When interstitial C next to interstitial H in diamond cubic Si (Fd-3m) (charge +1, Cs symmetry, atom: the defect's H, with 1 C as neighbours) is calculated with r²SCAN, the single-atom (Einstein) wavenumber (stiffest axis, with all other atoms held) is 2848 cm-1, the single-atom (Einstein) wavenumber (middle axis, with all other atoms held) is 1049 cm-1 and the single-atom (Einstein) wavenumber (softest axis, with all other atoms held) is 954 cm-1. We ran r²SCAN on O on C's site next to S on C's site in 4H-SiC (P63mc) (4H polytype, charge +1, C1 symmetry, atom: the defect's O, with 3 Si as neighbours) (remark: a nearby empty level may soften the modes too much; may depend on the cell's size and k-points) and found that its single-atom (Einstein) wavenumber (stiffest axis, with all other atoms held) is 527 cm-1, its single-atom (Einstein) wavenumber (middle axis, with all other atoms held) is 474 cm-1 and its single-atom (Einstein) wavenumber (softest axis, with all other atoms held) is 336 cm-1. We ran r²SCAN on Mg incorporated on the Hf sublattice neighboring C incorporated on the O sublattice in monoclinic hafnium(IV) oxide (P2_1/c) (charge +1, at a 3-fold site of O, C1 symmetry, atom: the defect's C, with 2 O, 1 Mg and 2 Hf as neighbours) and found that its single-atom (Einstein) wavenumber (stiffest axis, with all other atoms held) is 852 cm-1, its single-atom (Einstein) wavenumber (middle axis, with all other atoms held) is 618 cm-1 and its single-atom (Einstein) wavenumber (softest axis, with all other atoms held) is 567 cm-1. When C incorporated on the N sublattice in beta-trisilicon tetranitride (charge 0, C3h symmetry, atom: the defect's C, with 3 Si as neighbours) is calculated with PBEsol at r2SCAN's lattice, the single-atom (Einstein) wavenumber (stiffest axis, with all other atoms held) is 904 cm-1. When H at an interstitial site neighboring a vacant Si site in alpha-quartz silicon(IV) oxide (P3_221) (charge +1, C1 symmetry, atom: the defect's O, with 1 O as neighbours) is calculated with r²SCAN (remark: further local modes may be missing; may depend on the cell's size and k-points), the single-atom (Einstein) wavenumber (stiffest axis, with all other atoms held) is 1157 cm-1, the single-atom (Einstein) wavenumber (middle axis, with all other atoms held) is 135 cm-1 and the single-atom (Einstein) wavenumber (softest axis, with all other atoms held) is 91 cm-1.